AgPd3Fe (C2/m, #12) by PET-OMat-S (machine-learned potential) -> modulus of rigidity (Hill average) 41.20 GPa, Hill Young's modulus E_H 112.2 GPa, highest Gamma-point phonon wavenumber of the calculated cell 244.1 cm^-1, Poisson's ratio from the Hill-averaged bulk and shear moduli 0.362, speed of sound (longitudinal, polycrystalline) 4.254 km s⁻¹, transverse elastic wave velocity in the polycrystal 1.980 km s⁻¹
Pb5SSe3Te (Cm, #8) by PET-OMAD-S (machine-learned potential) -> modulus of rigidity (Hill average) 21.37 GPa, Hill Young's modulus E_H 55.64 GPa, Poisson's ratio from the Hill-averaged bulk and shear moduli 0.302, speed of sound (longitudinal, polycrystalline) 3.020 km s⁻¹, transverse elastic wave velocity in the polycrystal 1.609 km s⁻¹, θ_D^el 174.6 K
In3Al2AsSb4 (C2) by PET-OMAD-S+D3(BJ) (machine-learned potential) -> modulus of rigidity (Hill average) 22.79 GPa, Hill Young's modulus E_H 59.66 GPa, Poisson's ratio from the Hill-averaged bulk and shear moduli 0.309, empirical-model Hv 3.441 GPa, speed of sound (longitudinal, polycrystalline) 3.923 km s⁻¹, transverse elastic wave velocity in the polycrystal 2.062 km s⁻¹
K5H3F2 (C2/m, #12) by PBEsol -> modulus of rigidity (Hill average) 13.96 GPa, Hill Young's modulus E_H 34.34 GPa, Poisson's ratio from the Hill-averaged bulk and shear moduli 0.230, speed of sound (longitudinal, polycrystalline) 4.515 km s⁻¹, transverse elastic wave velocity in the polycrystal 2.674 km s⁻¹